Computed values

At the r2SCAN level, the (101) surface plane of weberite-type La3TaO7 shows an ionization energy of 5.88 eV.
According to r2SCAN, the (110) surface plane of c-BAs has an ionization energy of 5.28 eV.
According to r2SCAN, the (112) surface plane of perovskite HoScO3 (remark: 4f levels left out) has an ionization energy of 6.46 eV.